Simulation summary

| Crystal | Space group | Method | Result |
|---|---|---|---|
| AlCa3 | Pnma | r2SCAN meta-GGA | mean atomic volume 35.0 Å3/atom |
| Cr4MoZr | F-43m | r2SCAN meta-GGA | optical reflectivity R at 450 nm 63 %; optical reflectivity R at 550 nm 64 %; optical reflectivity R at 633 nm 64 %; optical reflectivity R at 650 nm 64 % |